Crystal, Symmetry, Case, Functional, Remark, Result
KCuS, P6_3/mmc, "Cu_i^× center, 24-atom supercell", r2SCAN+D3(BJ), -, cell spin magnetic moment 1 μ_B; max. atomic spin moment m_s 0.154 μ_B
6H-SiC, P63mc, "F substituting for C (site 1 of 3), 1 in 24", SCAN+rVV10, doubtful, cell spin magnetic moment 0.258 μ_B; max. atomic spin moment m_s 0.014 μ_B
Ba6ZrS8, Fm-3m, "neutral S vacancy (5-fold site), 30-atom cell", DFT-PBEsol, "doubtful: the moment doesn't fit the electron count, so bands are partly filled on this k-mesh", cell spin magnetic moment 1.42 μ_B; max. atomic spin moment m_s 0.106 μ_B
Mg2Zn5O7, Imm2, "Cu_Zn center (site 1 of 3), site fraction 1/10", DFT-PBEsol, -, cell spin magnetic moment 1 μ_B; max. atomic spin moment m_s 0.555 μ_B
FeNi2GeO6, R3, "Sb substituting for Ge, 1 in 4", DFT-HSE06, -, cell spin magnetic moment 33 μ_B; max. atomic spin moment m_s 4.143 μ_B
RaSrS2, R-3m, "As substituting for S, 1 in 14", DFT-PBEsol, -, cell spin magnetic moment 0.999 μ_B; max. atomic spin moment m_s 0.308 μ_B
Sn3S4Se2, -, "As_Se center in a sheet, doped with 25% arsenic", DFT-PBEsol, doubtful, cell spin magnetic moment 0.333 μ_B; max. atomic spin moment m_s 0.065 μ_B
NaCa2AgBr6, R3, "In substituting for Ca (site 1 of 2), 1 in 6", SCAN, -, cell spin magnetic moment 1 μ_B; max. atomic spin moment m_s 0.347 μ_B
Ca2VMnO7, Cm, "Ca_i^× center, 33-atom supercell", DFT-r2SCAN, -, cell spin magnetic moment 8 μ_B; max. atomic spin moment m_s 2.369 μ_B
Fr3IrF6, Fm-3m, "V_Ir^× center, 40-atom supercell", DFT-r2SCAN, -, cell spin magnetic moment 3 μ_B; max. atomic spin moment m_s 0.577 μ_B
ScIn5N6, P31m, "C_N center (site 2 of 3), site fraction 1/18", vdW-DF-cx, -, cell spin magnetic moment 1 μ_B; max. atomic spin moment m_s 0.510 μ_B
Nb6Mn3O11, P-3m1, "neutral Ar interstitial, 40-atom cell", r2SCAN+rVV10, not the ground state, cell spin magnetic moment 30 μ_B; max. atomic spin moment m_s 4.424 μ_B
K2PtBr4 (potassium bromoplatinite), P4/mmm, "Te_Br center, site fraction 1/16", BLYP, -, cell spin magnetic moment 1 μ_B; max. atomic spin moment m_s 0.585 μ_B
LiBa2AgP2, P-6m2, "Pd_Li center, site fraction 1/4", AM05, doubtful, cell spin magnetic moment 0.001 μ_B; max. atomic spin moment m_s 0.000 μ_B
Ca3MoO6, R-3, "Ta_Mo center (site 2 of 2), site fraction 1/4", vdW-DF2, -, cell spin magnetic moment 0.999 μ_B; max. atomic spin moment m_s 0.110 μ_B
Ta2Nb4As3P3, C2, "As_Nb^× center (site 3 of 3), 36-atom supercell", MS1, "doubtful: the moment doesn't fit the electron count, so bands are partly filled on this k-mesh", cell spin magnetic moment 0.666 μ_B; max. atomic spin moment m_s 0.147 μ_B
InGa2Al5N8, Pmm2, "V_N^× center (site 2 of 6), 32-atom supercell", DFT-r2SCAN, "doubtful: the moment doesn't fit the electron count, so bands are partly filled on this k-mesh", cell spin magnetic moment 0.625 μ_B; max. atomic spin moment m_s 0.097 μ_B
ScAg2CoF7, Imma, "O_F center (next to 1 Sc), site fraction 1/28", DFT-r2SCAN, not the ground state, cell spin magnetic moment 13 μ_B; max. atomic spin moment m_s 2.839 μ_B
Ca2SeTe, P4/mmm, "neutral Ca vacancy (next to 2 Se and 4 Te), 32-atom cell", rev-vdW-DF2, doubtful, cell spin magnetic moment 0.001 μ_B
NiC2N2S2, C2/m, "Pt substituting for Ni, 1 in 4", DFT-r2SCAN, -, cell spin magnetic moment 6 μ_B; max. atomic spin moment m_s 1.464 μ_B
cubic perovskite strontium metasilicate, -, "Rh_Si center, site fraction 1/8", LMBJ, -, cell spin magnetic moment 1 μ_B; max. atomic spin moment m_s 0.442 μ_B
TiMnCoGe, F-43m, "Mn_Ge^× center, 32-atom supercell", DFT-r2SCAN, doubtful, cell spin magnetic moment 3.001 μ_B; max. atomic spin moment m_s 3.117 μ_B
GeC (germanium carbide), P2/m, "V_C^× center (site 2 of 2), 32-atom supercell", DFT (LDA), "doubtful: the moment doesn't fit the electron count, so bands are partly filled on this k-mesh", cell spin magnetic moment 0.851 μ_B; max. atomic spin moment m_s 0.122 μ_B
MgV4S8, F-43m, "P_S center (4-fold site), site fraction 1/32", DFT-r2SCAN, -, cell spin magnetic moment 23 μ_B; max. atomic spin moment m_s 1.514 μ_B
quartz-type germanium(IV) oxide, -, "vanadium replacing Ge, site fraction 1/9", DFT-PBEsol, -, cell spin magnetic moment 1 μ_B; max. atomic spin moment m_s 0.720 μ_B
Na3GaF6, R-3, "Zn substituting for Ga, 1 in 4", DFT-r2SCAN, -, cell spin magnetic moment 1 μ_B; max. atomic spin moment m_s 0.281 μ_B
Na2FeBr4, Cmmm, "Cl_Br center (5-fold site), doped with 12.5% chlorine", r2SCAN+rVV10, -, cell spin magnetic moment 8 μ_B; max. atomic spin moment m_s 3.635 μ_B
CsSnSb, P6_3mc, "Si_Sb center, site fraction 1/8", PBEsol+D3(BJ), doubtful, cell spin magnetic moment 0.333 μ_B; max. atomic spin moment m_s 0.138 μ_B
Ti3Sb, I4/mmm, "Si_Sb center, site fraction 1/9", DFT-r2SCAN, doubtful, cell spin magnetic moment 7.779 μ_B
alpha-PbO2, Pbcn, "Er substituting for Pb, 1 in 16", DFT-PBEsol, -, cell spin magnetic moment 4.074 μ_B; max. atomic spin moment m_s 3.067 μ_B
MgV2O4, Imma, "Ag_Mg center, site fraction 1/4", HISS, -, cell spin magnetic moment 15 μ_B; max. atomic spin moment m_s 1.708 μ_B
Fr2GeP2, Ibam, "Nb substituting for Ge, 25% Nb", EV93, -, cell spin magnetic moment 0.995 μ_B; max. atomic spin moment m_s 0.602 μ_B